Calculated properties

Si(100)-(2×1) surface with every surface dimer terminated by one Cl per atom, etch step (*O)2(*SiCl)SiCl + HCl(g) → (*O)2SiCl2 + *SiHCl (HCl breaking the Si-Si dimer bond; O inserted in two of its back bonds), surface unit cell of 1.18 nm² | transition-state theory on RPBE//r2SCAN+rVV10 (remark: r2SCAN+rVV10 missed its lab check on barriers) | log10(rate/s⁻¹) per free site, from the gas at 1 Torr and 25 °C -36.3 | log10(rate/s⁻¹) per free site, from the gas at 1 Torr and 250 °C -19.5 | log10(rate/s⁻¹) per free site, from the gas at 1 Torr and 600 °C -10.5